{"formula": "As1 Pd2", "sg": "P-62m", "xc": "DFT-r2SCAN", "density of states within about 0.4 eV of the Fermi level [states/eV per atom]": 0.496}
{"formula": "Ag", "sg": "Fm-3m", "case": "Li on a lattice site, substitution level 1/27", "xc": "SevenNet-0 (machine-learned potential)", "substitution energy [eV]": -0.63}
{"formula": "Ru2 Ta1 Ti1(110)", "sg": "P4/mmm", "case": "8.7 Å thick film", "xc": "DFT-PBE", "remark": "doubtful", "density of states within about 0.2 eV of the Fermi level [states/eV per atom]": 0.739}
{"formula": "B4 N3 P1", "sg": "P-43m", "xc": "DFT-PBE", "bulk modulus [GPa]": 278}
{"formula": "YAlInN3", "sg": "P3m1", "case": "(11-20) surface, 4.8 Å film", "xc": "r²SCAN0", "electron affinity [eV]": 2.84}
{"formula": "Al1 O4 Ta1(110)", "sg": "C2/m", "case": "10.9 Å thick film", "xc": "DFT (LDA)", "electron affinity [eV]": 3.69}
{"formula": "Al3 As2 Sb1", "sg": "Imm2", "xc": "DFT-PBEsol", "shear modulus (Hill average) [GPa]": 35.27, "Young's modulus (Hill average) [GPa]": 89.66, "Poisson's ratio (Hill average)": 0.271, "Vickers hardness (empirical estimate) [GPa]": 5.326, "longitudinal speed of sound in a polycrystal [km/s]": 5.351}
{"formula": "Al1 Ga2 In2 P5(11-20)", "sg": "R3m", "case": "4.0 Å thick film", "xc": "DFT-r2SCAN", "surface energy [J/m2]": 0.63}
{"formula": "B2 C4 Li1", "sg": "Amm2", "xc": "PBEsol+D3", "density of states within about 0.2 eV of the Fermi level [states/eV per atom]": 0.218}
{"formula": "Hg3 S2 Te1(11-20)", "sg": "P3m1", "case": "8.8 Å thick film", "xc": "DFT-HSE06", "calculated band gap [eV]": 1.43}
{"formula": "rock-salt CsCl", "sg": "Fm-3m", "case": "(110) surface, 7.3 Å film", "experiment": "bulk CsCl (Pm-3m): band gap 8.3 eV", "xc": "DFT-PBEsol", "calculated band gap [eV]": 4.01}
{"formula": "hcp Mg", "sg": "P63/mmc", "case": "(10-10) surface, 5.5 Å film", "experiment": "Mg (hcp, P63/mmc): work function 3.66 eV", "xc": "PBE+D3(BJ)", "work function [eV]": 3.82}